Crystal & Space group & System & Method & Remark & Result \\
\hline
amorphous InGaZnO_x (In/Ga/Zn molar ratio 3/1/1) & - & O atom (neighbours In at 2.06 Å (which has 5 O), In at 2.09 Å (5 O), In at 2.15 Å (5 O)), defect-free, quenched sample 1, 1 eV broadening, energy scale calibrated to ZnO's measured peak & r²SCAN with a full core hole & such values missed their lab check; a learned potential made the glass & onset of the O K-edge absorption (where the cross-section reaches 0.25 Mb) 531.62 eV; centroid of the O K-edge absorption (over 528 to 548 eV) 538.06 eV; peak energy of the O K-edge absorption (1st of 2 peaks) 535.9 eV; peak energy of the O K-edge absorption (2nd of 2 peaks) 540.7 eV \\
monoclinic HfO$_2$ & #14 & F substituting for O adjacent to Al substituting for Hf, charge +1, spin 1/2, on the O site with 3 Hf at a mean 2.08 Å, about C1 symmetry, nucleus: Hf with 7 O at 2.02 to 2.28 Å, 2.12 Å from the atom with the most spin & r²SCAN on HSE06 geometries & a lower, rearranged state exists & net spin on the atom (in its Voronoi cell) -0.013 electrons \\